compound  symmetry  system  functional  result
MgZn₂O₃  C2/m  +1.6% axial strain along [100] at fixed cross-section  DFT (LDA)  orientationally averaged effective hole mass (harmonic average) 1.202 m_0; strain energy per atom 2.329 meV per atom; longitudinal stress in uniaxial tension (+) or compression (−) 4.887 GPa
TiGeSi₂O₈  P3m1  pressure: 20 GPa  DFT (LDA)  orientationally averaged effective hole mass (harmonic average) 1.642 m_0